Crystal & Symmetry & System & Functional & Remark & Computed band-gap energy [eV] \\
\hline
Mg$_4$GeSe$_3$S$_2$ & #8 & - & HSE12s & - & 1.50 \\
Ti$_2$PtS$_2$Se$_4$ & #156 & at the lattice parameters of Sn$_2$PtS$_2$Se$_4$ & r2SCAN+rVV10 & doubtful: the gap is so narrow that the bands may be crossed or inverted & 0.12 \\
TiTaNbRu$_3$ & #156 & - & DFT-r2SCAN & - & 0.00 \\
Zr$_2$TaNbGe$_2$ & #71 & +3% equibiaxial strain in (001) & DFT-HSE06 & - & 0.00 \\
Zr$_2$Ge & #129 & - & WC & - & 0.00 \\
Ta$_2$Al$_3$Pb & #69 & - & rVV10 & - & 0.00 \\
Ba$_2$Al$_3$Si & #187 & - & DFT-r2SCAN & - & 0.00 \\
Ba2PbSnSe3S & Pm & on the lattice of Ba2CaSnSe3S & DFT-HSE06 & - & 1.88 \\
Cu$_2$PSe$_4$ & #121 & - & DFT-HSE06 & - & 0.00 \\
Al4C2SSe & I-4 & +3.6% shear strain between [100] and [001] & evGW0@r2SCAN & - & 2.48 \\
SrPd2Si2 & I4/mmm & - & HSE03 & - & 0.00 \\
Sc2InAlN4 & Pm & +2% uniaxial strain along [010], other dimensions held & DFT (LDA) & - & 1.68 \\
Li$_3$RhO$_4$ & #65 & +2% equibiaxial strain in (010) & DFT-PBEsol & - & 0.36 \\
LaAs2 & P21/m & - & AM05 & - & 0.00 \\
BaCa$_4$Cd & #123 & +1.5% equibiaxial strain in (001) & HSEsol & - & 0.00 \\
NaBO$_2$ & #9 & - & DFT-HSE06 & - & 6.03 \\
ordered Ge$_{0.25}$Si$_{0.75}$ & #187 & - & DFT-HSE06 & - & 0.88 \\
ordered GaTe$_{0.5}$S$_{0.5}$ & #164 & - & evGW0@r2SCAN & - & 1.86 \\
Ru$_2$NiAl$_2$ & #107 & - & DFT-HSE06 & - & 0.00 \\
YSc2InN & P4/mmm & +1.5% uniaxial strain along [110], other dimensions held & DFT-HSE06 & - & 0.00 \\
PdSe$_2$F & #20 & uniaxially strained by +1% along [100] & DFT-HSE06 & - & 0.00 \\
RbScS2 & P-3m1 & - & RS-DDH & - & 3.12 \\
ZrAuGe$_2$ & #129 & - & DFT-PBEsol & - & 0.00 \\
VFe$_4$AlGe$_2$ & #166 & at the lattice parameters of VFe$_4$AlSi$_2$ & DFT-HSE06 & - & 1.27 \\